We ran DFT-HSE06 on a (001) slab of NbMn4P2 (P42/mnm, #136) (t_film = 3.6 Å) and found that its calculated energy band gap is 0.00 eV.

When Sc3Te4 (C2/m, #12) is calculated with HSE12, the calculated energy band gap is 0.00 eV.